Crystal  System  Method  Remark  Quadrupole coupling C_Q of ¹⁷O [MHz]  Field-gradient asymmetry η
underdense amorphous InGaZnO₄ of density 4.75 g/cm³  O atom (bonded to 2 Ga and 1 Zn; 3.00 Å from the defect) at an O vacancy (charge +2; the missing O was bonded to 1 In, 1 Ga and 1 Zn; nearest metals Zn at 1.7 Å, In at 2.3 Å, Ga at 2.3 Å, Ga at 3.3 Å and Zn at 3.5 Å)  r²SCAN  such values missed their lab check; a learned potential made the glass  3.91  0.40